Simulation summary

Crystal; Symmetry; Case; Functional; Result
orthorhombic Sc₃NiCu₂; Cmmm; -; CHGNet 0.3.0 (machine-learned potential); softest optical mode frequency at q = 0 (negative if unstable) 27.66 cm-1
monoclinic CdHg₂ZnS₄; Cm; -; r2SCAN; softest optical mode frequency at q = 0 (negative if unstable) 20.70 cm-1
tetragonal CsK₃H₄; I4/mmm; +1.6% biaxial strain in the (001) plane; r2SCAN; "softest optical mode frequency at q = 0 (negative if unstable) 55.79 cm-1; direction-averaged optical dielectric constant 2.649; polarization-averaged long-wavelength refractive index 1.628; Δn (ne − no) -0.009"
tetragonal Cu₂CaGeSe₄; I-42m; -; PET-MAD-S 1.6 (machine-learned potential); softest optical mode frequency at q = 0 (negative if unstable) 45.97 cm-1
orthorhombic InGa₃NP₂As; Pmm2; +1.5% biaxial strain in the (001) plane; r2SCAN; softest optical mode frequency at q = 0 (negative if unstable) 80.58 cm-1
orthorhombic Cd₃Zn₂Se₂Te₃; Imm2; +2% biaxial strain in the (010) plane, other dimensions held; PET-OMat-S (machine-learned potential); softest optical mode frequency at q = 0 (negative if unstable) 32.97 cm-1
Al5InAs6; P-31m; -; r2SCAN; softest optical mode frequency at q = 0 (negative if unstable) 47.09 cm-1
hexagonal IrB; P6₃/mmc; -; PBEsol; softest optical mode frequency at q = 0 (negative if unstable) 163.1 cm-1